Computed values

| Crystal | System | Functional | Remark | Log10 of the net rate per site in s⁻¹, ignoring competing reactions (150 °C) | Log10 of the net rate per site in s⁻¹, ignoring competing reactions (250 °C) | Log10 of the net rate per site in s⁻¹, ignoring competing reactions (350 °C) |
|---|---|---|---|---|---|---|
| amorphous Al2O3 with 7.2 OH per nm² | reaction Mo(CO)6 → Mo(CO)5* + CO at a full inhibitor layer of pivalic acid (bound by tBuCOOH + OH* → C5H9O2* + H2O; 3.6 per nm²), less one molecule per cell,, 1.11 nm² cell, gas at 10 Pa | transition-state theory on optB88-vdW//r2SCAN+rVV10 | not checked against measurements; one patch of a glass that a learned potential made; the slab has a lower form; with estimated vibrations | -15.9 | -12.9 | -10.9 |